Computed values

With r2SCAN meta-GGA, we obtain for BaRu<sub>2</sub>O<sub>6</sub> in P-31m, no. 162 an rms atomic displacement of barium per Cartesian direction at 298 K of 0.100 Å, an rms atomic displacement of ruthenium per Cartesian direction at 298 K of 0.075 Å and an rms atomic displacement of oxygen per Cartesian direction at 298 K of 0.099 Å.
Calculations on Ca3TaN3 in Cmcm with r2SCAN meta-GGA yield an rms atomic displacement of calcium per Cartesian direction at 298 K of 0.085 Å, an rms atomic displacement of tantalum per Cartesian direction at 298 K of 0.065 Å and an rms atomic displacement of nitrogen per Cartesian direction at 298 K of 0.091 Å.
With r2SCAN meta-GGA, we obtain for Hf<sub>6</sub>N in P-31m, no. 162 an rms atomic displacement of hafnium per Cartesian direction at 298 K of 0.064 Å and an rms atomic displacement of nitrogen per Cartesian direction at 298 K of 0.068 Å.
With r2SCAN+rVV10, we obtain for Ba<sub>2</sub>SnSe<sub>2</sub>S<sub>2</sub> in P2<sub>1</sub>/m, no. 11 an rms atomic displacement of barium per Cartesian direction at 298 K of 0.122 Å, an rms atomic displacement of tin per Cartesian direction at 298 K of 0.108 Å, an rms atomic displacement of selenium per Cartesian direction at 298 K of 0.148 Å and an rms atomic displacement of sulfur per Cartesian direction at 298 K of 0.119 Å.
Calculations on Ba2Cu2Te2S in C2/m with r2SCAN+rVV10 yield an rms atomic displacement of barium per Cartesian direction at 298 K of 0.112 Å, an rms atomic displacement of copper per Cartesian direction at 298 K of 0.160 Å, an rms atomic displacement of tellurium per Cartesian direction at 298 K of 0.111 Å and an rms atomic displacement of sulfur per Cartesian direction at 298 K of 0.109 Å.
With r2SCAN meta-GGA, we obtain for CaRh2P2 in I4/mmm an rms atomic displacement of calcium per Cartesian direction at 298 K of 0.077 Å, an rms atomic displacement of rhodium per Cartesian direction at 298 K of 0.069 Å and an rms atomic displacement of phosphorus per Cartesian direction at 298 K of 0.068 Å.
Calculations on In<sub>2</sub>AlAs<sub>3</sub> in I-4m2, no. 119 with r2SCAN+rVV10 yield an rms atomic displacement of indium per Cartesian direction at 298 K of 0.106 Å, an rms atomic displacement of aluminum per Cartesian direction at 298 K of 0.098 Å and an rms atomic displacement of arsenic per Cartesian direction at 298 K of 0.096 Å.
With r2SCAN meta-GGA, we obtain for SrPd<sub>2</sub>Si<sub>2</sub> in I4/mmm, no. 139 an rms atomic displacement of strontium per Cartesian direction at 298 K of 0.083 Å, an rms atomic displacement of palladium per Cartesian direction at 298 K of 0.093 Å and an rms atomic displacement of silicon per Cartesian direction at 298 K of 0.087 Å.
Calculations on ordered AlSb<sub>0.5</sub>P<sub>0.5</sub> in P-4m2, no. 115 with r2SCAN+rVV10 yield an rms atomic displacement of aluminum per Cartesian direction at 298 K of 0.095 Å, an rms atomic displacement of antimony per Cartesian direction at 298 K of 0.090 Å and an rms atomic displacement of phosphorus per Cartesian direction at 298 K of 0.089 Å.
Calculations on Sr<sub>2</sub>Cu<sub>2</sub>ZrS<sub>5</sub> in C2/m, no. 12 with r2SCAN meta-GGA yield an rms atomic displacement of strontium per Cartesian direction at 298 K of 0.114 Å, an rms atomic displacement of copper per Cartesian direction at 298 K of 0.112 Å, an rms atomic displacement of zirconium per Cartesian direction at 298 K of 0.091 Å and an rms atomic displacement of sulfur per Cartesian direction at 298 K of 0.092 Å.
With r2SCAN meta-GGA, we obtain for Ba<sub>2</sub>Cr<sub>3</sub>As<sub>2</sub>O<sub>2</sub> in I4/mmm, no. 139 an rms atomic displacement of barium per Cartesian direction at 298 K of 0.083 Å, an rms atomic displacement of chromium per Cartesian direction at 298 K of 0.089 Å, an rms atomic displacement of arsenic per Cartesian direction at 298 K of 0.092 Å and an rms atomic displacement of oxygen per Cartesian direction at 298 K of 0.090 Å.
Calculations on Li6MoN4 in P42/nmc with r2SCAN meta-GGA yield an rms atomic displacement of lithium per Cartesian direction at 298 K of 0.099 Å, an rms atomic displacement of molybdenum per Cartesian direction at 298 K of 0.055 Å and an rms atomic displacement of nitrogen per Cartesian direction at 298 K of 0.075 Å.
Calculations on ordered Ba<sub>0.5</sub>Sr<sub>0.5</sub>Hf<sub>0.5</sub>Zr<sub>0.5</sub>O<sub>3</sub> in P2<sub>1</sub>, no. 4 with r2SCAN meta-GGA yield an rms atomic displacement of barium per Cartesian direction at 298 K of 0.079 Å, an rms atomic displacement of strontium per Cartesian direction at 298 K of 0.101 Å, an rms atomic displacement of hafnium per Cartesian direction at 298 K of 0.055 Å, an rms atomic displacement of zirconium per Cartesian direction at 298 K of 0.057 Å and an rms atomic displacement of oxygen per Cartesian direction at 298 K of 0.099 Å.
With r2SCAN+rVV10, we obtain for K<sub>2</sub>CuCl<sub>3</sub> in Pnma, no. 62 an rms atomic displacement of potassium per Cartesian direction at 298 K of 0.144 Å, an rms atomic displacement of copper per Cartesian direction at 298 K of 0.160 Å and an rms atomic displacement of chlorine per Cartesian direction at 298 K of 0.138 Å.
Calculations on Sn<sub>2</sub>(SO<sub>4</sub>)<sub>3</sub> in R-3, no. 148 with r2SCAN+rVV10 yield an rms atomic displacement of tin per Cartesian direction at 298 K of 0.097 Å, an rms atomic displacement of sulfur per Cartesian direction at 298 K of 0.093 Å and an rms atomic displacement of oxygen per Cartesian direction at 298 K of 0.122 Å.
Calculations on Cr<sub>2</sub>N in P-31m, no. 162 with r2SCAN meta-GGA yield an rms atomic displacement of chromium per Cartesian direction at 298 K of 0.060 Å and an rms atomic displacement of nitrogen per Cartesian direction at 298 K of 0.064 Å.